Calculated properties

As1 Ga1 In1 P1 (Cm, no. 8), biaxially strained by -2.25% in the (001) plane, cell otherwise fixed by HSE06@PBE => calculated smallest direct gap 1.031 eV